Calculated properties

Nitrogen replacing oxygen in theta-Al2O3 (O site with 3 Al ligands, mean bond length 1.79 Å, net spin moment 0 μB when the charge is +1 and 1 μB when it is 0) was studied in DFT-HSE06, where its mass-weighted displacement ΔQ between the charge states (+1/0) equals 3.44 amu^½ Å and its largest displacement of an atom between the charge states (+1/0) equals 0.53 Å.
Within DFT-HSE06, a zirconium vacancy defect in zircon (ZrSiO4) (total magnetization (μB): 0 for q = 0, 1 for q = -1, metastable minimum for q = -1) (remark: one charge is never the lowest (negative U)) is found to have a mass-weighted displacement ΔQ between the charge states (0/-1) of 4.77 amu^½ Å and a largest displacement of an atom between the charge states (0/-1) of 0.59 Å.